r²SCAN run on TiRu [Pm-3m], vacancy-assisted K migration, substituting for Ru, as a complex with a vacant Ru site (remark: not checked against measurements) finished: solute-vacancy binding energy (positive if they attract) = 0.83 eV
optB86b-vdW on r2SCAN geometries run on Ni2Al3 [P-3m1], Mo migration by the vacancy mechanism, on Al's site, paired with a vacancy of Al (remark: not checked against measurements; a lower resting form in this method isn't counted) finished: solute-vacancy binding energy (positive if they attract) = 0.13 eV
optB86b-vdW on r2SCAN geometries run on tantalum diboride (TaB2) [P6/mmm], vacancy-assisted Mg migration, substituting for Ta, as a complex with a vacant Ta site (remark: not checked against measurements; a structure wasn't relaxed in its final electronic state) finished: solute-vacancy binding energy (positive if they attract) = 0.01 eV
r²SCAN run on AlOs [Pm-3m], vacancy-assisted Ir migration, substituting for Al, as a complex with a vacant Al site (remark: not checked against measurements; in the lowest pair an atom of Os has filled the Al vacancy and left its own site empty) finished: solute-vacancy binding energy (positive if they attract) = 1.10 eV
r²SCAN run on VN [P-6m2], Li migration by the vacancy mechanism, on V's site, paired with a vacancy of V (remark: not checked against measurements; a structure wasn't relaxed in its final electronic state) finished: solute-vacancy binding energy (positive if they attract) = 0.38 eV